Q: What does r²SCAN give for YScNb<sub>3</sub>C<sub>4</sub> in Cm, No. 8?
A: The mean distance from Sc to its 4 nearest neighbours is 2.323 Å and the mean distance from Y to its 4 nearest neighbours is 2.419 Å.